First-principles data

Q: What does r²SCAN give for the 121Sb Mössbauer spectrum of Mg2Pd4InSb (space group R-3m)?
A: The isomer shift (IS) at the Sb site relative to InSb is 1.77 mm/s, the quadrupolar coupling constant at the Sb nucleus is -0.36 mm/s, the principal EFG component Vzz at the Sb site is 0.82 ×10²¹ V/m² and the asymmetry parameter of the electric field gradient at Sb is 0.00.

Task: estimate the r²SCAN+rVV10 result for BaAgAuSb2 (space group P4/nmm).
Answer: worst-axis ρ0λ 57.1 ×10⁻¹⁶ Ω m²

Q: What does r²SCAN give for Cr6CN3 (space group P1)?
A: The Cr 3d partial density of states at the Fermi level per eV per Cr atom is 0.33, the C 2p partial density of states at the Fermi level per eV per C atom is 0.066 and the N 2p partial density of states at the Fermi level per eV per N atom is 0.044.

Q: What does r²SCAN give for half-Heusler HfCoBi (space group F-43m)?
A: The shear modulus of elasticity is 73.3 GPa, the elastic modulus is 186 GPa, the Poisson's ratio ν is 0.27, the crystal density is 12.7 g cm⁻³, the bulk modulus is 136 GPa and the universal anisotropy index A^U is 0.26.

Q: What does r²SCAN+U+rVV10 give for CsLiFe2I8 (space group P-3)?
A: The electron effective mass m* is 11.00 m_0.

Q: What does r²SCAN give for PtSc7Cl12 (space group R-3)?
A: The effective hole mass parallel to the ab plane is 18 m_0 and the hole effective mass along [001] is 13 m_0.

Task: estimate the r²SCAN result for Sc6Ir7Ga16 (space group Fm-3m).
Answer: imaginary part of the interband dielectric function at 3 eV 9.1 and imaginary part of the interband dielectric function at 5 eV 12

Task: estimate the r²SCAN result for LaTa2Al4 (space group I4/mmm).
Answer: imaginary part of the interband dielectric function at 0.5 eV 44, imaginary part of the interband dielectric function at 0.75 eV 42, imaginary part of the interband dielectric function at 1 eV 33, imaginary part of the interband dielectric function at 1.25 eV 21, imaginary part of the interband dielectric function at 1.5 eV 23 and imaginary part of the interband dielectric function at 2 eV 19